Calculated properties

[HISS] Mg4MnSe2Te3 (Imm2), on the lattice of Cd4MnSe2Te3: net magnetization = 0.50 Bohr magnetons per atom
[DFT-r2SCAN] MgSc₃Mn₂ (No. 123) (remark: doubtful: it relaxed to a cell whose proportions differ from the given one's by over 8%): net magnetization = 1.02 Bohr magnetons per atom
[r²SCAN+SOC] L12 Fe3Ga (Pm-3m): net magnetization = 1.82 Bohr magnetons per atom
[LDA+SOC] ReTiMoS₆ (No. 156): net magnetization = 0.00 Bohr magnetons per atom